First-principles data

At the PBEsol on r²SCAN geometries level, Mo substituting for Ti in TiRu in Pm-3m (rich conditions defined by equilibrium with the elemental solids or by vacancy formation energies falling to zero, other intermetallic or compound phases disregarded) (remark: not checked against measurements) shows a solution energy (Ru-rich, Mo from bulk Mo) of 0.45 eV and a solution energy (Ti-rich, Mo from bulk Mo) of 1.96 eV.

At the transition-state theory on optB88-vdW//r²SCAN+rVV10 level, MoF6 adsorbed on a full inhibitor layer of ethanol (bound by EtOH + OH* → C2H5O* + H2O; 5.4 per nm²), less one molecule per cell, on amorphous Al2O3 with 7.2 OH per nm² (1.11 nm² cell, gas at 10 Pa) (remark: not checked against measurements; one patch of a glass that a learned potential made; the slab has a lower form; with estimated vibrations) shows a log10 of the equilibrium fractional coverage by the intact molecule, ignoring reactions (400 °C) of -7.6.

According to DFT-PBEsol, A15 HgZr3 (r2SCAN lattice parameters and atomic positions) has a ballistic conductance per area (across the (001) plane) of 0.458 ×10¹⁵ S/m², a ballistic conductance per area (across the (110) plane) of 0.473 ×10¹⁵ S/m² and a ballistic conductance per area (across the (111) plane) of 0.479 ×10¹⁵ S/m².

According to rev-vdW-DF2//r²SCAN+rVV10, the ligand transfer F* + BCl3 → Cl* + BFCl2, which hands Cl to a top Zr atom (originally bonded to 6 F; already with 2 Cl in place of as many F) on β-ZrF4 (100) surface (simulation cell with a 1.54 nm² cross-section parallel to the surface) (remark: r2SCAN+rVV10 missed its lab check on barriers) has an activation barrier (from the adsorbed state) of 0.84 eV, a transition-state energy (relative to the separated reactants) of 0.49 eV and a reverse barrier (from an intermediate) of 0.15 eV.